DFT results

When AgTeS in Pmn2$_1$ is calculated with r2SCAN meta-GGA, the crystal density is 6.03 g/cm3, the E$_{compound}$ − E$_{competing}$ phases is 36 meV atom⁻¹, the atomization energy per atom is 2.74 eV/atom and the density of states at the Fermi energy is 0.44 per eV per atom.

When CaRhGeSi in Cmcm is calculated with r2SCAN meta-GGA, the net magnetic moment μ is 0.00 μ_B/atom.

We ran DD-r2SCANH with spin-orbit coupling on Zr2N2S in P63/mmc and found that its minimum direct energy gap less the fundamental gap with the dielectric-dependent hybrid DD-r²SCANH is 1.16 eV.

We ran r2SCAN meta-GGA on LuZr2C2N in I4/mmm and found that its net magnetic moment μ is 0.00 μ_B/atom.

We ran r2SCAN meta-GGA on Li$_3$RhAl$_2$ in P3m1 and found that its average volume per atom is 13.8 A^3/atom.

When thallium indium diselenide in P6$_3$/mmc is calculated with r2SCAN+rVV10, the calculated E$_g$^dir is 1.06 eV. Experiment gives TlInSe2 (TlSe type, I4/mcm) a smallest direct gap of 1.36 eV (single crystal, forbidden direct transition fit, optical absorption).

When SnSbTe in P3m1 is calculated with r2SCAN meta-GGA, the solar absorptance of a flat surface is 15 %, the −ε′/ε″ (300 nm) is 1.62, the reflectivity at 300 nm is 68 %, the daylight transmittance at a film thickness of 10 nm is 22 % and the reflectance contrast between polarisations at 300 nm is 5 points.

When PrPt in Pnma is calculated with r2SCAN+rVV10, the ħω_p (largest principal component) is 4.11 eV and the largest minus smallest principal plasma frequency is 1.16 eV.